Calculations on Br₂K₂N₄O₈Pt (P2₁/c) with DFT-r2SCAN yield an effective electron mass at 7° to the a* axis of 3.3 m_e, an electron m* at 7° relative to the c axis of 6.0 m_e and an electron effective mass along b of 7.7 m_e.
Calculations on AgCuS (Pnma) with DFT-r2SCAN yield a bandgap pressure coefficient αP of 32.7 meV/GPa, a calculated band gap volume deformation potential of -1.34 eV, a calculated volume deformation potential of the minimum direct band gap of -1.34 eV and a bulk modulus of elasticity of 40.9 GPa.
Calculations on Cu₂Ga₃Ti (Cmmm) with DFT-r2SCAN yield a n(Ti 3d) per atom summed over filled states of 3.1, an EF-referenced center of mass of the occupied Ti 3d partial DOS of -1.72 eV, a n(Cu 3d) per atom summed over filled states of 9.7, an EF-referenced center of mass of the occupied Cu 3d partial DOS of -3.46 eV, a n(Ga 4s) per atom summed over filled states of 1.1 and an EF-referenced center of mass of the occupied Ga 4s partial DOS of -6.93 eV.
Calculations on PdSr₄ (Pm3̄m) with DFT-r2SCAN yield an unscreened Drude plasma energy of 3.03 eV, a lowest plasmon frequency of 5.16 eV, a localized surface plasmon resonance quality factor −ε1/ε2 at 633 nm of 1.7, a total solar absorptance of an opaque surface of 36 %, a visible light transmittance of a 10 nm film of 61 % and an absorptive part ε2 of the interband dielectric function averaged from 800 to 2500 nm of 29.
With DFT-r2SCAN, we obtain for CsPb2NpO6 (R3) a ΔE(VB1–VB2) of 0.44 eV.
Calculations on orthoferrite EuFeO3 (Pnma) with r2SCAN+U shifted to the HSE06 gap yield a calculated optical absorption onset relative to Eg of 0.12 eV, a direct absorption onset at α = 10 μm⁻¹ of 2.54 eV, a direct contribution to the absorption coefficient at 589 nm of 0.00 per μm and an ideal PCE at 0.5 μm absorber thickness (direct transitions only) of 12.9 %.
With r2SCAN shifted to the HSE06 gap, we obtain for HgCd4F10 (R-3m) a direct absorption onset at α = 1 μm⁻¹ of 4.88 eV, a calculated optical absorption onset relative to Eg of 0.79 eV, a direct absorption onset at α = 10 μm⁻¹ of 5.67 eV, a direct contribution to the absorption coefficient at 589 nm of 0.00 per μm and an ideal PCE at 0.5 μm absorber thickness (direct transitions only) of 0.0 %.
Calculations on C₅H₉NOS (P2₁/c) with r2SCAN+rVV10 yield an electron density-of-states effective mass of 3.4 m_e, a conduction-band effective DOS at room temperature of 1.6e+20 cm⁻³, an energy separation to the next conduction band of 0.00 eV, an effective mass (holes) of 6.2 m_e, a valence band DOS mass of 8.9 m_e and a VB effective density of states at room temperature of 6.7e+20 cm⁻³.
Calculations on NbSn (P213) with DFT-r2SCAN yield a calculated bandgap of 0.00 eV.
Calculations on GaNbPd (I4mm) with DFT-r2SCAN yield an ε′(633 nm) of 3.4 and an ε″(633 nm) of 23.
Calculations on Cs3Pm2ErTe6 (C2/m) with r2SCAN+rVV10 shifted to the HSE06 gap (remark: 4f levels left out) yield a calculated optical absorption onset relative to Eg of 0.82 eV, a direct absorption onset at α = 10 μm⁻¹ of 2.79 eV, a direct contribution to the absorption coefficient at 589 nm of 0.00 per μm and an ideal PCE at 0.5 μm absorber thickness (direct transitions only) of 6.0 %.
With DFT-r2SCAN, we obtain for Ag₄Mo₅O₁₇ (P1̄) a first-neighbor distance r(Mo–O) of 1.72 angstrom and a first-neighbor distance r(Ag–O) of 2.16 angstrom.
Calculations on I₆NaRb₂V (C2/m) with r2SCAN+U+rVV10 yield a hole effective mass at 17° from the a axis of 0.86 m_e, a b-axis hole effective mass of 1.1 m_e and a hole effective mass at 17° from the c* axis of 6.8 m_e.
With DFT-r2SCAN, we obtain for Li₃PuSe₆Ti₂ (C2/m) a Pu 6d partial density of states at the Fermi level per eV per Pu atom of 0.075, a Pu 5f partial density of states at the Fermi level per eV per Pu atom of 0.31, a Ti 3d partial density of states at the Fermi level per eV per Ti atom of 0.66 and a Se 4p partial density of states at the Fermi level per eV per Se atom of 0.040.
Calculations on O₄PuSr₂ (Pbam) with DFT-r2SCAN yield a CBM effective mass of 15.00 m_e.
Calculations on AlMnPd₆ (P4/mmm) with DFT-r2SCAN yield a position of the reflectivity dip of 650 nm and a reflectivity at the dip wavelength of 57 %.
Calculations on As₄Au₃CuSr₂ (P4̄m2) with DFT-HSE06 yield a calculated bandgap of 0.00 eV.
With DFT-r2SCAN, we obtain for Na₄O₁₂Zr₅ (P3̄m1) an average Bader volume of Na of 9.8 Å^3, an average Bader volume of Zr of 10.6 Å^3 and an average Bader volume of O of 17.1 Å^3.
With DFT-r2SCAN, we obtain for CuSiZr (I4/mmm) an absorption cross section per unit volume of a small sphere in water from 400 to 700 nm of 13 μm²/μm³ and an absorption cross section per unit volume of a small sphere in water from 700 to 1350 nm of 6.5 μm²/μm³.
With DFT-r2SCAN, we obtain for AlO₈TlV₂ (C2/m) a main component Vzz of the EFG tensor at Tl of 16.5 ×10²¹ V/m², a Tl-site field-gradient asymmetry parameter of 0.48, a main component Vzz of the EFG tensor at Al of -0.48 ×10²¹ V/m², an Al-site field-gradient asymmetry parameter of 0.40, a magnitude of the Al quadrupole coupling constant of 1.69 MHz and a highest nuclear quadrupole resonance frequency of aluminum of 0.493 MHz.
With r2SCAN+rVV10, we obtain for ClTe₂Tl₅ (I4/mcm) a hole effective mass in the ab plane of 0.22 m_e and a mh* (∥ c) of 0.26 m_e.
Calculations on Y2NiRh3Ge4 (P-4m2) with DFT-r2SCAN yield a n(Y 4d) per atom summed over filled states of 2.0, an EF-referenced center of mass of the occupied Y 4d partial DOS of -2.83 eV, a n(Ni 3d) per atom summed over filled states of 8.8, an EF-referenced center of mass of the occupied Ni 3d partial DOS of -2.35 eV, a n(Rh 4d) per atom summed over filled states of 8.4 and an EF-referenced center of mass of the occupied Rh 4d partial DOS of -3.15 eV.
Calculations on LaFeIrO6 (P312) with r2SCAN+U yield a main component Vzz of the EFG tensor at O of 6.36 ×10²¹ V/m², an O-site field-gradient asymmetry parameter of 0.24, a magnitude of the O quadrupole coupling constant of 3.94 MHz and a highest nuclear quadrupole resonance frequency of oxygen of 1.17 MHz.
Calculations on Ir₂La₄Ru (C2/m) with DFT-r2SCAN yield a compression modulus of 67 GPa.